When the (001) surface of HfTiO₄ (hafnium titanate) (C2/m) (14.5 Å film) is calculated with PBE+U, the computed smallest direct gap is 3.733 eV.
We ran revTPSS on GaIn₂PAs₂ (Cm) and found that its computed band gap is 0.33 eV.